Computed values

[HISS] substitutional F at the O site in a-InGaZnO with In:Ga:Zn = 3:1:1, at an O site originally bonded to In at 2.10 Å, In at 2.18 Å, In at 2.23 Å, In at 2.40 Å (remark: a learned potential made the glass; not checked against measurements; one site in one model): reaction energy for filling the oxygen vacancy with ½F2 (charge state 0 → +1, Fermi level at the CBM, negative if favorable) = -4.66 eV, reaction energy for filling the oxygen vacancy with ½F2 (charge state +2 → +1, Fermi level at the CBM, negative if favorable) = -4.85 eV
[DD-PBE0] chlorine substituting for oxygen in amorphous InGaZnO4, at an O site originally bonded to Ga at 1.82 Å, In at 2.10 Å, In at 2.11 Å (remark: a learned potential made the glass; not checked against measurements; one site in one model): reaction energy for filling the oxygen vacancy with ½Cl2 (charge state 0 → +1, Fermi level at the CBM, negative if favorable) = -2.03 eV, reaction energy for filling the oxygen vacancy with ½Cl2 (charge state +2 → +1, Fermi level at the CBM, negative if favorable) = -3.10 eV
[HISS] fluorine substituting for oxygen in amorphous Ga2O3, at an O site originally bonded to Ga at 1.86 Å, Ga at 1.94 Å, Ga at 2.05 Å, Ga at 2.08 Å (remark: a learned potential made the glass; not checked against measurements; one site in one model; a lower form of another sort isn't counted): reaction energy for filling the oxygen vacancy with ½F2 (charge state 0 → +1, Fermi level at the CBM, negative if favorable) = -3.27 eV, reaction energy for filling the oxygen vacancy with ½F2 (charge state +2 → +1, Fermi level at the CBM, negative if favorable) = -4.89 eV
[DD-PBE0] substitutional N at the O site in a-InGaZnO with In:Ga:Zn = 2:1:2, mean over sites (remark: a learned potential made the glass; not checked against measurements, and a related check on crystals missed): reaction energy for filling the oxygen vacancy with ½N2 (charge state 0 → -1, Fermi level at the CBM, negative if favorable) = 0.02 eV, reaction energy for filling the oxygen vacancy with ½N2 (charge state +2 → -1, Fermi level at the CBM, negative if favorable) = -0.53 eV